Simulation summary

RuNd3O7 (Amm2, No. 38); DFT-r2SCAN; electron effective mass along a: 0.95 m_e; electron effective mass m_e* along the b direction: 3.8 m_e; effective electron mass in the c direction: 18 m_e
Gd3ONSe2 (C2/m); DFT-r2SCAN; electron effective mass m_e* along the b direction: 0.40 m_e; m_e* at 3° from a: 3.2 m_e; electron effective mass at 3° from the normal to the ab plane: 27 m_e
TcC4H6S4 (C2/m, No. 12); r2SCAN+rVV10; electron effective mass at 11° from the normal to the ab plane: 2.8 m_e; electron effective mass m_e* along the b direction: 8.1 m_e; m_e* at 11° from a: 14 m_e
LaFe4Cm3O12 (Pm, No. 6); r2SCAN+U; effective electron mass in the c direction: 5.2 m_e; electron effective mass m_e* along the b direction: 17 m_e; electron effective mass along a: 30 m_e
antimony phosphate (SbPO4) (P21/m, No. 11); r2SCAN+rVV10; electron effective mass at 24° from the normal to the ab plane: 1.2 m_e; electron effective mass m_e* along the b direction: 3.5 m_e; m_e* at 24° from a: 4.7 m_e
Fr2OHBr (P21/m, No. 11); r2SCAN+rVV10; m_e* at 6° from the (100) plane normal: 0.31 m_e; electron effective mass m_e* along the b direction: 0.32 m_e; electron effective mass at 6° from the c axis: 0.33 m_e
Tl2CmP2S7 (C2/m, No. 12); r2SCAN+rVV10; electron effective mass m_e* along the b direction: 0.68 m_e; electron effective mass at 8° from the normal to the ab plane: 1.4 m_e; m_e* at 8° from a: 3.3 m_e
Ge3As2Se6 (R-3m, No. 166); r2SCAN+rVV10; electron effective mass in the ab plane: 0.16 m_e; effective electron mass in the c direction: 1.4 m_e
PbTlRbBr6 (P312, No. 149); r2SCAN+rVV10; electron effective mass in the ab plane: 1.2 m_e; effective electron mass in the c direction: 0.82 m_e
SrMn2(PO4)2 (R-3); r2SCAN+U; electron effective mass in the ab plane: 0.47 m_e; effective electron mass in the c direction: 0.50 m_e
ZnCrPuO6 (P-31c); DFT-r2SCAN; electron effective mass in the ab plane: 9.7 m_e; effective electron mass in the c direction: 17 m_e
ScSrTlBr6 (P-31c, No. 163); r2SCAN+rVV10; electron effective mass in the ab plane: 3.3 m_e; effective electron mass in the c direction: 2.5 m_e
YNa2SbSe4 (P2/m, No. 10); r2SCAN+rVV10; electron effective mass m_e* along the b direction: 0.17 m_e; electron effective mass along a: 0.38 m_e; effective electron mass along c*: 0.71 m_e
V2CeSrO8 (I-4m2, No. 119); DFT-r2SCAN; effective electron mass in the c direction: 12 m_e
C2H8N2O3 (Pna21, No. 33); r2SCAN+rVV10; effective electron mass in the c direction: 10 m_e; electron effective mass along a: 26 m_e
BaSmCl5 (C2/c); r2SCAN+rVV10; m_e* at 3° from the (100) plane normal: 1.4 m_e; electron effective mass at 3° from the c axis: 1.8 m_e; electron effective mass m_e* along the b direction: 1.9 m_e
CuAgRbF6 (C2, No. 5); DFT-r2SCAN; electron effective mass along a: 3.1 m_e
InScCs2Br6 (R-3, No. 148); r2SCAN+rVV10; electron effective mass in the ab plane: 2.7 m_e; effective electron mass in the c direction: 3.8 m_e
Na5CoO5C (P2, No. 3); r2SCAN+U; electron effective mass m_e* along the b direction: 0.56 m_e; electron effective mass along a: 1.2 m_e
Rb2PBr5 (I4mm, No. 107); r2SCAN+rVV10; electron effective mass in the ab plane: 0.51 m_e; effective electron mass in the c direction: 0.99 m_e
C6H8O4 (P1, No. 1); r2SCAN+rVV10; m_e* at 22° from the (100) plane normal: 1.4 m_e; electron effective mass at 19° from the b axis: 3.2 m_e
HgCuRbF6 (Imma, No. 74); DFT-r2SCAN; electron effective mass m_e* along the b direction: 1.5 m_e; effective electron mass in the c direction: 22 m_e; electron effective mass along a: 27 m_e
Bi3LaSe6 (P21/m, No. 11); r2SCAN+rVV10; electron effective mass at 6° from the normal to the ab plane: 1.6 m_e; conduction-band effective mass normal to that direction: 0.54 m_e
C12H16CdN2O10 (P-1, No. 2); r2SCAN+rVV10; electron effective mass at 16° from the b axis: 3.8 m_e; effective electron mass at 21° to the [1−11] direction: 8.1 m_e; effective electron mass at 18° to the [10−1] direction: 20 m_e
Au3KS2 (P-3m1, No. 164); r2SCAN+rVV10; electron effective mass in the ab plane: 0.33 m_e; effective electron mass in the c direction: 1.1 m_e
Ti7Sr2O16 (R-3, No. 148); DFT-r2SCAN; electron effective mass in the ab plane: 12 m_e; effective electron mass in the c direction: 3.9 m_e
MgZrPt2Sb2 (I-42d); DFT-r2SCAN; electron effective mass in the ab plane: 0.22 m_e; effective electron mass in the c direction: 0.12 m_e
C14H30N4O10 (P-1, No. 2); r2SCAN+rVV10; m_e* at 20° from the (100) plane normal: 17 m_e; effective electron mass at 21° to the [1−10] direction: 38 m_e
CrYS3 (Pnma, No. 62); DFT-r2SCAN; electron effective mass along a: 0.66 m_e; effective electron mass in the c direction: 0.77 m_e; electron effective mass m_e* along the b direction: 4.6 m_e
Tl2HCl3 (P-1, No. 2); r2SCAN+rVV10; electron effective mass at 5° from the b axis: 0.43 m_e; effective electron mass at 29° to the [101] direction: 0.55 m_e; effective electron mass at 12° to the [10−1] direction: 1.3 m_e
Tl3F4 (R-3m, No. 166); DFT-r2SCAN; electron effective mass in the ab plane: 1.8 m_e; effective electron mass in the c direction: 3.0 m_e
GaBeAcO4 (I-4, No. 82); DFT-r2SCAN; electron effective mass in the ab plane: 0.42 m_e; effective electron mass in the c direction: 0.39 m_e